Simulation summary

Task: estimate the DFT-LDA result for the tin zirconium oxide SnZr2O6 in C2 (remark: doubtful: it includes the strain energy of another functional's geometry).
Answer: formation energy from the elements -2.77 eV atom⁻¹

Q: What does PBE+U give for the lithium gadolinium molybdenum oxide LiGdMo2O8 in P2/c?
A: The formation energy from the elements is -2.56 eV atom⁻¹.